Li6Pt2Sn [R-3m]
functional: r²SCAN
energy of formation: -0.5 eV per atom

SrBe2(PO4)2 [P-3]
functional: DD-r2SCANH with spin-orbit coupling
computed band gap: 10.2 eV

HfSnSeS2 [Pnma]
functional: HSE06
computed least direct gap: 1.38 eV

Na4Cu5O10 [C2/m]
functional: r²SCAN
net moment: 0.1 μB per atom

ordered Cd0.25Zn0.75Te [P-43m]
functional: HSE06
energy of formation: -0.6 eV per atom

ZnSi2P2 [I41/amd]
functional: r²SCAN
density: 3.17 g/cm³
energy above competing phases: 67 meV/atom
cohesive energy: 3.77 eV/atom

perovskite calcium ferrate(IV) [Pnma]
functional: r²SCAN
energy to give off O2: 1.92 eV per molecule
mass that the first step gives off as O2: 5.6 %

K2MgNiF6 [P4/mmm]
functional: r2SCAN+rVV10
energy of formation: -3.1 eV per atom